vdW-DF-C09 gives KSnH in P21/m a calculated direct band gap of 0.467 eV.
DFT-PBEsol gives Ag1 B1 S2 in I-42d, tetragonal a bulk modulus K of 105 GPa.
WC gives Au3 Rb1 S2 in P-3m1, trigonal a calculated direct band gap of 2.292 eV.
PET-MAD-S 1.6 (machine-learned potential) predicts that RaPbSe2 in R-3m has a bulk modulus K of 41 GPa.
DFT-HSE06 gives As1 Au3 K1 Na2 Sb1 in R3m, rhombohedral a calculated E_gap of 0.61 eV.
DFT-PBEsol gives Cd2 Ir1 in Fm-3m, cubic (in the IrIn2 lattice) an electronic density of states near the Fermi level (within about 0.2 eV) of 0.445 states/eV per atom and a mean Fermi speed of 5.846 10⁵ m/s.
DFT-r2SCAN gives B1 Co1 in P63/mmc, hexagonal (in the IrB lattice) an electronic density of states near the Fermi level (within about 0.2 eV) of 0.305 states/eV per atom, a mean Fermi speed of 3.433 10⁵ m/s, a highest spin moment of any atom of 0.000 μB, an orientationally averaged unscreened plasma frequency of 3.377 eV, an in-plane Drude plasma frequency of 3.195 eV and a Drude plasma frequency for light polarized along c of 3.714 eV.
DFT-r2SCAN predicts that Au1 N1 Sr6 in C2/m, monoclinic (remark: without LO-TO splitting) has a highest phonon wavenumber at q = 0 (without LO–TO splitting) of 270 cm-1.
HSE06+BSE predicts that Ba2AuO2Br in R-3m has a lowest direct exciton binding energy of 0.959 eV and a photon energy of the first optically allowed exciton resonance of 2.637 eV.
DFT-r2SCAN predicts that As5 Ga1 In6 Sb2 in R3m, rhombohedral has a ΔEf of -0.34 eV/atom.
DFT-PBEsol gives Cd3Sb2 in P-3m1 a basal-plane ρλ of 18.14 10⁻¹⁶ Ω m², a ρ0λ along c of 25.16 10⁻¹⁶ Ω m², an isotropic Poisson ratio (VRH) of 0.398, a polycrystalline longitudinal sound velocity of 2.980 km/s, a polycrystalline transverse sound velocity of 1.225 km/s and an elastic Debye temperature θD of 138.7 K.
DFT-r2SCAN gives C2 Hf3 Nb1 Si2 in P3m1, trigonal an a of 3.246 Å, a lattice parameter c of 13.17 Å, a density of 9.789 g cm⁻³ and a ⟨dNN⟩ of 2.378 Å.